Calculated properties

P4mm PbTiO$_3$(001) ferroelectric capacitor with RuO$_2$-terminated SrRuO$_3$(001) top and bottom electrodes in short circuit, PbO-terminated film of 17 cation planes under -1% biaxial strain, cubic perovskite SrRuO$_3$ electrodes coherently strained to the film, sharp interfaces, monodomain; LDA on r2SCAN+rVV10 geometries (remark: the same calculation in HSE06 missed its lab check; sensitive to spin; carriers spilled into the film in r2SCAN+rVV10, so barriers and fields reflect a pinned band edge, not the interface); electron barrier height for polarization directed away from the interface 1.05 eV; electron barrier height for polarization directed toward the interface -0.24 eV; hole injection barrier at the electrode from which the polarization points away 0.55 eV; hole barrier height for polarization directed toward the interface 1.83 eV
amorphous InGaZnO4, In atom (bonded to 5 O; 3.94 Å from the defect) at an O vacancy holding one H (charge +1; as H on metal; the missing O was bonded to 2 In, 1 Ga and 1 Zn; nearest metals Ga at 2.0 Å, In at 2.3 Å, Zn at 2.3 Å, In at 2.4 Å and Zn at 3.3 Å); HSE06 on r2SCAN geometries (remark: such values missed their lab check, which had only other elements; a learned potential made the glass); ¹¹⁵In quadrupolar coupling constant C_Q -235 MHz
the gas-phase dissociative ionization e⁻ + MoOCl → MoO⁺ + Cl + 2 e⁻; B2GP-PLYP-D3(BJ)//ωB97X-D3(BJ) (remark: not checked against measurements; a ground state's spin is unsure); thermochemical onset at 0 K 12.18 eV
a free-standing (101) film of 5 cation layers cut from tetragonal (P42/nmc) Hf0.5Zr0.5O2, indexed on a 3.6 × 3.6 × 5.2 Å cell, Hf and Zr in alternate planes, at +3% biaxial strain, bare; r2SCAN+rVV10 (remark: not checked against measurements; it may have no barrier to the lower form; only metastable); surface formation energy (mean of both faces, relative to the equally strained crystal) 1.6 J/m^2; formation energy from unstrained monoclinic (P21/c) bulk 618.8 meV per cation; energy relative to the most stable structure found for this film 19 meV per cation; electron potential energy in vacuum outside the positive polar surface minus that outside the negative one -0.11 eV
otherwise H-covered Si(110), reaction CH3* + H* → CH4(g) (recombinative desorption) at two top atoms that surface each other across a trough (Si-CH3 and Ge-H), 1.25 nm² cell; transition-state theory on RPBE//r2SCAN+rVV10 (remark: r2SCAN+rVV10 missed its lab check on barriers); log10 of the rate constant of crossing the barrier in s⁻¹ (from the start of the path, 400 °C) -5.3; log10 of the rate constant of crossing the barrier in s⁻¹ (from the start of the path, 600 °C) -1.0; log10 of the rate constant of crossing the barrier in s⁻¹ (from the start of the path, 800 °C) 1.6; log10 of the rate constant of crossing the barrier in s⁻¹ (from the start of the path, 1000 °C) 3.4
CuAl in C2/m, vacancy on the Al sublattice, monoclinic cell with β = 125°, site of point symmetry m and multiplicity 4, lowest such form identified; r2SCAN + dilute-defect thermodynamics with r2SCAN vibrations (remark: this method missed its lab check on diffusion in compounds); log10 c$_{eq}$ (per lattice site) at 400 °C, stoichiometric composition -10.9; log₁₀ of the thermal-equilibrium defect concentration per lattice site at 400 °C for an 0.2 at.% Al excess -11.5; log₁₀ of the thermal-equilibrium defect concentration per lattice site at 400 °C for an 0.2 at.% Cu excess -10.4
Cu in Fm-3m, cleavage through a sheet of Os on Cu sites in the (111) plane, 4.52 Os per nm² or 1 per 4 primitive cells of the plane, neutral cell, cut between atomic planes 2.06 Å apart; r2SCAN+rVV10 on r2SCAN geometries (remark: the same calculation in r2SCAN missed its lab check); change in relaxed work of separation per Os atom (bulk-to-surface segregation energy, negative if embrittling) 0.54 eV; relative change in relaxed work of separation with respect to the pure crystal 10.5 %
Li5Ni3N3 in P-62m, r2SCAN structure; r2SCAN + Boltzmann transport with a constant mean free path (remark: this method missed its lab check; so anisotropic that a polycrystal's value can lie far from the mean; numerically unsure, as it hardly conducts in one direction); Hall carrier density at 295 K from the absolute value of the average Hall coefficient 1.16 ×10²² cm⁻³
gaseous ZrCl3(OEt), name: trichloro(ethoxo)zirconium; ωB97X-D3(BJ); ZPE 2.029 eV
intermediate in the aqueous cleavage of the Si-N bond of SiH3-NHSiH3 (a cluster model of hydrogen-rich nitride or polysilazane) by OH⁻, 3 further explicit waters, etchant at 1 mol/L, associative path; at this point: adduct; B3LYP-D4/C-PCM; internuclear distance of the scissile Si–N bond to the leaving group 1.772 Å; Si-O bond length (entering group) 1.875 Å; angle θ between the newly formed bond and the bond to the leaving group (LG) 88 degrees
clean ($\bar{1}$11)-oriented monoclinic ZrO$_2$ surface, surface Zr atom (bonded to 6 O, and to Cl of the adsorbate; 1.3 Å below the adsorbate-free surface's top heavy atom) beside reacted HCl (split into Cl (on Zr) and H (on O)), 0.75 nm⁻² coverage; HSE06 ΔSCF on r2SCAN+rVV10 geometries (remark: its lab check passed, but had no case like this; other products may be lower; less sure for a transition metal in a compound); binding energy offset of the zirconium 3d5/2 photoemission peak from the substrate's own peak 0.06 eV
aluminum silicate model compound Si(OH)$_3$-OAl(OH)$_2$(H$_2$O) undergoing Si–O cleavage by HF in aqueous medium, 3 additional explicit H₂O, etchant at 1 mol L⁻¹, associative reaction path; r2SCAN-D4/SMD//B3LYP-D4 (remark: this method missed its lab check; the change with temperature is unreliable; the metal has fewer neighbors than in many solids, so may react far more easily than its film; the metal may hold too few waters; forms with a further bridge, which can be much lower, were left out); per-bond log10 TST rate (rate in s⁻¹) for 1 M etchant at T = 80 °C 4.6
amorphous SiO$_2$ surface bearing 4.1 OH per square nanometer, etch step (*O)SiCl3 + HCl(g) + H2O(g) → *OH + H2O(g) + SiCl4(g) (HCl breaking the last Si-O back bond, with H2O as the proton's relay; once the site has reacted with 2 HCl), at the Si atom initially bonded to one O (1.61 Å) and three Cl (2.01, 2.03, 2.04 Å), 1.61 Å bond cleaved, 1.45 nm² surface cell; HSE06-D3(BJ)//r2SCAN+rVV10 (remark: one patch of a glass that a learned potential made; one site of one small amorphous model; the surface is metastable, as it has a lower form); calculated band gap of the thin slab before the reaction step, including surface states 7.50 eV; E$_{HOMO}$ − E$_{vac}$ of the slab before reaction -9.00 eV; vacuum-referenced lowest unoccupied eigenvalue of the slab prior to the step -1.50 eV; calculated gap between the highest occupied and lowest unoccupied levels of the thin slab, surface states included, after the step and loss of any gaseous product 7.56 eV; vacuum-referenced energy of the slab's highest occupied state after reaction and desorption of any volatile product -8.95 eV; position of the slab's lowest empty electronic level after the step and loss of any gaseous product (vacuum level set to zero) -1.39 eV
amorphous Ga-Zn-O with Ga:Zn = 1:5, O atom (of a hydroxyl; neighbours Ga at 1.92 Å (which has 4 O), Zn at 2.01 Å (4 O); H at 0.985 Å; 0.99 Å from the defect) at interstitial H (charge -1; as a hydroxyl; nearest metals Ga at 2.4 Å, Zn at 2.5 Å, Zn at 2.5 Å, Zn at 2.6 Å and Zn at 3.0 Å); LAK ΔSCF on r2SCAN geometries (remark: a learned potential made the glass; it may ionize in a larger cell; metals trap two of the electrons, and in HSE06 such forms are almost never as stable as charge +1; includes a lasting rearrangement of the glass; without the cell's charged background, about 0.2 eV higher per unit of positive charge); O 1s XPS binding energy shift vs. the mean over O atoms in the defect-free film 0.92 eV
GaF$_2$(H$_2$O)$_4$⁺ (aq), octahedrally coordinated, singlet spin state; ωB97M-V/SMD//B3LYP-D4 with 12 explicit outer waters; combined IAO charge of all outer-sphere H2O molecules 0.51 e
diamond (C), substitutional Au, neutral charge state, spin moment 3 μ$_B$, defect density 1×10²⁰ cm⁻³; HSE06 (partly with r2SCAN force constants) + T-matrix and Boltzmann transport (remark: the same calculation in r2SCAN missed its lab check; leaves out scattering by the defect's spin or reorientation; from a small supercell, whose images affect the defect strongly); mean phonon-defect scattering rate at 4 THz (force-constant perturbation only) 0.21 ns⁻¹; mean phonon-defect scattering rate at 6 THz (force-constant perturbation only) 1.1 ns⁻¹; mean phonon-defect scattering rate at 8 THz (force-constant perturbation only) 4.2 ns⁻¹; mean phonon-defect scattering rate at 12 THz (force-constant perturbation only) 63 ns⁻¹; mean phonon-defect scattering rate at 16 THz (force-constant perturbation only) 160 ns⁻¹; mean phonon-defect scattering rate at 24 THz (force-constant perturbation only) 100 ns⁻¹
CH$_3$NCNCH$_3$ adspecies on the Si termination of CoSi$_2$(111); detailed balance with unit sticking on RPBE//rev-vdW-DF2 (remark: the same calculation in rev-vdW-DF2 missed its lab check on binding energies); log10 k$_{des}$ (s⁻¹) at 200 °C 5.8; log10 k$_{des}$ (s⁻¹) at 300 °C 8.1; log10 k$_{des}$ (s⁻¹) at 400 °C 9.6
4H-SiC, pair made of a Mg atom occupying a Si lattice site and a vacancy on the C sublattice, 4H polytype, charge -1, spin 1/2, on the hexagonal site of C and the quasi-cubic site of Si, about Cs symmetry, nucleus: Si with 4 C at 1.88 to 1.89 Å, 3.01 Å from the atom with the most spin; r2SCAN on HSE06 geometries (remark: the isotropic part lacks core polarization); ²⁹Si Fermi contact term -30.9 MHz; b(²⁹Si) (A∥ = a + 2b) -2.78 MHz
the reaction SiF3CH3* → CH3* + SiF3* on Si-terminated C49-TiSi2(021) (axes a < c < b); harmonic transition-state theory on optB88-vdW//rev-vdW-DF2 (remark: the same calculation in rev-vdW-DF2 missed its lab check on barriers); log10 of the forward rate constant in s⁻¹ at 200 °C -8.2; log10 of the forward rate constant in s⁻¹ at 300 °C -4.8; log10 of the forward rate constant in s⁻¹ at 400 °C -2.4; log10(k$_{rev}$/s⁻¹) at 300 °C, per site at unit coverages -8.3; log10 of the probability of reaction per surface impingement from the gas at 300 °C -17.4
gaseous Si(OH)(OtBu)3, name: tris(tert-butoxy)(hydroxy)silane; ωB97M-V without VV10//ωB97X-D3(BJ); dipole moment μ 0.44 D
a stack of SiO2 on Si3N4 (model 2), interface 1; HISS (remark: one small model of the interface; the same calculation in HSE06 missed its lab check); E$_V$(a-Si$_3$N$_4$) − E$_V$(a-SiO$_2$) 2.96 eV; conduction band step going from amorphous Si$_3$N$_4$ up to amorphous SiO$_2$ 0.31 eV
Si(100)-(2×1):H with one H per dimer atom, reaction Si2H6 → SiH2(SiH3)* + H* (opening one of the surface's Si-Si bonds), 10 Pa gas pressure, 1.18 nm² cell; transition-state theory on HSE06-D3(BJ)//r2SCAN+rVV10 (remark: r2SCAN+rVV10 missed its lab check on sticking probabilities; with estimated vibrations); log10 of the net rate per site in s⁻¹ at 150 °C, ignoring competing reactions -19.7; log10 of the net rate per site in s⁻¹ at 250 °C, ignoring competing reactions -15.6; log10 of the net rate per site in s⁻¹ at 350 °C, ignoring competing reactions -12.9; log10 of the net rate per site in s⁻¹ at 450 °C, ignoring competing reactions -10.8
amorphous 1:2:1 indium-gallium-zinc oxide, In atom (neighbours O at 2.09, 2.14, 2.20, 2.24, 2.24 and 2.34 Å; nearest metal Ga at 2.95 Å; 4.74 Å from the defect) at an O vacancy (charge +1; the missing O was bonded to 1 In, 1 Ga and 1 Zn; nearest metals Ga at 1.9 Å, Zn at 2.0 Å, In at 2.6 Å, In at 3.1 Å and Ga at 3.4 Å); HSE06 on r2SCAN geometries (remark: a learned potential made the glass; this form is never the stable one in HSE06); atomic s spin population ρ$_s$ in the PAW sphere 0.005 electrons; p component of the local spin magnetization in the PAW sphere 0.002 electrons; spin-up minus spin-down d occupation in the atom's PAW sphere 0.000 electrons
the gas-phase dissociation ZrCl3(Me-amd) → ZrCl3 + Me-amd, Me-amd: N,N'-dimethylacetamidinato; PBE0-D3(BJ)//ωB97X-D3(BJ) (remark: not checked against measurements); energy required to break the bond at T = 0 K 4.63 eV
Ti(CH$_2$)Cl$_3$ adsorbed at the Al-terminated γ-TiAl(110) surface; RPBE//rev-vdW-DF2 (remark: the same calculation in rev-vdW-DF2 missed its lab check); ΔE$_f$ [Ti(s), CH$_4$(g), HCl(g), H$_2$(g) reference] -3.25 eV
amorphous Al$_2$O$_3$ surface bearing 7.2 OH groups per nm², MoCl5 adsorbed on a full inhibitor layer of benzenethiol (bound by PhSH + OH* → C6H5S* + H2O; 2.7 per nm²), cell footprint 1.11 nm²; r2SCAN+rVV10 (remark: one patch of a glass that a learned potential made; the slab has a lower form); closest Mo···S contact, Mo of the molecule to S of an inhibitor 2.45 Å; z(Mo, precursor) − z(top heavy atom, undisturbed layer) -2.0 Å; adsorbate net charge from Bader analysis -0.52 e
pair of neutral Lu and Bi atoms in vacuum, collision: head-on, energy: CM frame, electronic state: lowest found; scalar-relativistic CCSD(T) (remark: not checked against measurements; lacks spin-orbit coupling, which matters here); distance of closest approach r$_0$ at E = 1 eV 2.153 Å; distance of closest approach r$_0$ at E = 3 eV 2.050 Å; distance of closest approach r$_0$ at E = 10 eV 1.846 Å; distance of closest approach r$_0$ at E = 30 eV 1.593 Å; distance of closest approach r$_0$ at E = 100 eV 1.295 Å
borophosphosilicate glass (BPSG) with 3 B and 2 P atoms per 14 Si atoms (Si$_{28}$B$_6$P$_4$O$_{75}$ cell), reaction Si-O + H2 → Si-H + H-O of one molecule with one Si-O bond, a single typical 1.61 Å bond between the attacked Si (bound to 4 O) and the leaving O (bound to 2 Si, bond angle 137°); transition-state theory on r2SCAN+rVV10 (remark: not checked against measurements; the glass is a bond-switching model; no tunnelling or back reaction); log10 of the frequency factor in s⁻¹ at 900 °C, zero-point term included 11.4
surface reaction CH$_3$OH_ads → CH$_3$O_ads + H_ads on single-crystal Mo(110); r2SCAN+rVV10//rev-vdW-DF2 (remark: not checked against measurements); energy of reaction with all species adsorbed separately -1.69 eV
Ga–As oxidation by Br$_2$(aq) in GaAs modeled as the Ga(OH)$_2$(H$_2$O)-AsH$_2$ cluster, stepwise oxidation mechanism, 3 additional explicit waters, etchant concentration 1 mol/L; r2SCAN-D4/SMD//B3LYP-D4 (remark: this method missed its lab check; the change with temperature is unreliable; rough, as its top isn't a saddle; the metal has fewer neighbors than in many solids, so may react far more easily than its film; the metal may hold too few waters; ωB97M-V's barriers on metals are below measured ones); per-bond log10 TST rate (rate in s⁻¹) for 1 M etchant at T = 80 °C 10.5
CH$_3$CH$_2$CHC/Ir(211) adsorption system; rev-vdW-DF2; closest C(ads)–Ir(surf) contact 2.00 Å; longest intra-adsorbate C-C bond length 1.52 Å
the gas-phase reaction Hf(MeCp)2(CH3)2 + B(OH)(OSiH3)2 → Hf(OB(OSiH3)2)(MeCp)(CH3)2 + MeCpH, second reactant: a molecular model of boron's hydroxyl; surface modeled: silica; MeCpH: 1-methylcyclopentadiene; ωB97X-D3(BJ); molar reaction entropy Δ$_r$S at T = 298 K and p = 1 bar 21.8 J/(mol K); change in zero-point energy on reaction -9.8 kJ/mol